Simulation summary

compound & symmetry & theory & mean atomic volume [Å3/atom] \\
\hline
YWO4 & Cmmm & r2SCAN+U & 13.1 \\
Mn$_2$RuN & R3m, no. 160 & r2SCAN meta-GGA & 11.2 \\